formula & symmetry & theory & incompressibility [GPa] \\
\hline
Ni2Pd2PtCoFe6 & #8 & PET-OMat-S (machine-learned potential) & 154 \\
Cd8Te6SeS & #216 & Stillinger-Weber (force field) & 46 \\